We ran PET-MAD-S 1.6 (machine-learned potential) on tetragonal ordered Cd0.5Hg0.5S in P-4m2, no. 115 ((1+1) SL) and found that its mean κ_lat (T = 300 K) is 0.962 W/(m·K), its phonon thermal conductivity κph in the plane normal to c at 300 K is 1.094 W/(m·K), its c-axis lattice thermal conductivity at 300 K is 0.697 W/(m·K) and its isotropic average of the lattice thermal conductivity tensor at 300 K in the absence of isotopic disorder is 0.970 W/(m·K).

When rhombohedral ordered Cd0.75Hg0.25S in R3m, no. 160 is calculated with r2SCAN (remark: doubtful), the mean κ_lat (T = 300 K) is 2.446 W/(m·K), the c-axis lattice thermal conductivity at 300 K is 1.342 W/(m·K) and the isotropic average of the lattice thermal conductivity tensor at 300 K in the absence of isotopic disorder is 2.503 W/(m·K).